Simulation summary

Ag₂TcBr₆, free-standing 2D crystal / DFT-r2SCAN / cell parameter a 6.919 angstrom / out-of-plane distance between the outermost atoms 2.886 angstrom
Ti₂WAl (space group #225), Nb_Ti defect, 1 of 16 replaced / DFT-r2SCAN / cell parameter a 6.347 angstrom / ⟨d⟩ from the doped site to its 8 NNs 2.758 angstrom / relative variation of the volume per atom 0.460 %
Pt2NiZn (space group I4/mmm), Ir substituting for Pt, 1 in 16 / DFT-r2SCAN / cell parameter a 3.929 angstrom / lattice parameter c 7.076 angstrom / ⟨d⟩ from the doped site to its 12 NNs 2.672 angstrom / relative variation of the volume per atom -0.103 %
Ca2MgO3 (space group Immm), P substituting for O (site 2 of 2), 1 in 15 / DFT-HSE06 / cell parameter a 3.323 angstrom / cell length b 4.876 angstrom / lattice parameter c 9.789 angstrom / ⟨d⟩ from the doped site to its 6 NNs 2.640 angstrom / relative variation of the volume per atom 6.978 %
Ta5VSn2 (space group P-4m2) / DFT-r2SCAN / cell parameter a 5.264 angstrom / lattice parameter c 5.204 angstrom
3R-ScAgO₂, S_O defect, 1 of 26 replaced / DFT-r2SCAN / cell parameter a 3.221 angstrom / lattice parameter c 18.78 angstrom / ⟨d⟩ from the doped site to its 4 NNs 2.428 angstrom / relative variation of the volume per atom 2.026 %
SnGe₃ (space group #160) / DFT-r2SCAN / cell parameter a 4.180 angstrom / lattice parameter c 20.51 angstrom / mass per unit volume 5.404 g/cc / average nearest-neighbor distance 2.510 angstrom / smallest separation between two non-hydrogen atoms 2.456 angstrom
zinc aluminate spinel (space group #227), Ag_Al defect, 25% Ag-doped / DFT-r2SCAN / cell parameter a 8.271 angstrom / ⟨d⟩ from the doped site to its 6 NNs 2.137 angstrom / relative variation of the volume per atom 7.159 %
Zn₂SeTe (space group #156), Sb_Te defect (site 3 of 4), 1 of 12 replaced / DFT-r2SCAN / cell parameter a 4.150 angstrom / lattice parameter c 27.42 angstrom / ⟨d⟩ from the doped site to its 4 NNs 2.560 angstrom / relative variation of the volume per atom -0.240 %
Sn6Ge5Si (space group P3m1) / DFT-r2SCAN / cell parameter a 4.306 angstrom / lattice parameter c 21.42 angstrom
Ca2NiAgC (space group P4/mmm), N substituting for C, 1 in 6 / DFT-r2SCAN / cell parameter a 5.136 angstrom / lattice parameter c 3.587 angstrom / ⟨d⟩ from the doped site to its 2 NNs 1.800 angstrom / relative variation of the volume per atom -0.890 %
HfPtPd₂ (space group #63) / DFT-r2SCAN / cell parameter a 5.613 angstrom / cell length b 9.798 angstrom / lattice parameter c 4.626 angstrom
Sc₃In₂AlN₆ (space group #10), Si_In defect, 1 of 4 replaced / DFT-r2SCAN / cell parameter a 5.468 angstrom / cell length b 3.169 angstrom / lattice parameter c 7.717 angstrom / ⟨d⟩ from the doped site to its 6 NNs 2.088 angstrom / relative variation of the volume per atom -1.447 %
BaSr₃O₄ (space group #221), Se_O defect (next to 2 Ba and 4 Sr), 1 of 16 replaced / DFT-r2SCAN / cell parameter a 5.359 angstrom / ⟨d⟩ from the doped site to its 6 NNs 2.891 angstrom / relative variation of the volume per atom 5.022 %
Cs₂SnHgBr₆ (space group #148) / DFT-HSE06 / cell parameter a 8.114 angstrom / lattice parameter c 19.73 angstrom / mass per unit volume 4.715 g/cc / average nearest-neighbor distance 3.034 angstrom / minimum interatomic distance 2.823 angstrom
Sn2GeSi (space group P21/m) / DFT-r2SCAN / cell parameter a 7.421 angstrom / cell length b 4.293 angstrom / lattice parameter c 7.423 angstrom / mass per unit volume 5.034 g/cc / average nearest-neighbor distance 2.504 angstrom / conventional unit cell angle β 109.4 deg